Simulation summary

α-cristobalite SiO₂(101) surface with 4.9 single silanol groups/nm², reaction O-Ti(OtBu)3* + H2O → O-Ti(OH)(OtBu)2* + tBuOH (co-reactant's ligand exchange; following O-H* + Ti(OtBu)4 → O-Ti(OtBu)3* + tBuOH; the grafted Ti is bonded to one O of the surface), simulation box cross-sectional area: 1.63 nm2 / transition-state theory on HSE06-D3(BJ)//r2SCAN+rVV10 with a ωB97M-V cluster correction (remark: r2SCAN+rVV10 missed its lab check on barriers; a higher saddle may lie on the way; the products lie above the transition state) / log10 of the rate constant of crossing the barrier in s⁻¹ (from the adsorbed state, 300 °C) 6.3 / log10 of the rate constant of crossing the barrier in s⁻¹ (from the adsorbed state, 400 °C) 7.1